DFT results

wurtzite GaN, complex of a N vacancy defect and Sn replacing Ga (VN–SnGa), charge +1, spin 1/2, about C1 symmetry, nucleus: Ga with 3 N at 1.90 to 1.93 Å, 3.24 Å from the atom with the most spin by r2SCAN on HSE06 geometries → C_Q(⁶⁹Ga) 56.6 MHz, spin-up minus spin-down electron count in the atom's Voronoi cell 0.135 electrons